formula; symmetry; functional; remark; energy of mixing ΔE_mix (reference states: IrPt2AgO6 and IrPd2AgO6, both in space group R3) [meV atom⁻¹]
rhombohedral IrPdPtAgO6; R3; DFT (LDA); doubtful: it includes the strain energy of another functional's geometry; 8.406